Computed values

At the r2SCAN level, Ti5Ru (Cmmm) (remark: without LO-TO splitting) shows a top optical phonon of 263 cm⁻¹.

According to PBEsol, PdCuIn4 (I422) (remark: without LO-TO splitting) has a top optical phonon of 200 cm⁻¹.

According to HISS, SrAgO2 (P4/mmm) (under uniaxial strain of +1.6% in the [001] direction) has a density of states within about 0.2 eV of the Fermi level of 0.120 states/eV per atom, an energy relative to the unstrained cell of 1.627 meV/atom and a uniaxial stress, positive in tension of 2.272 GPa.

According to PBEsol, CaZn5O6 (P31m) has a bulk modulus of 130 GPa.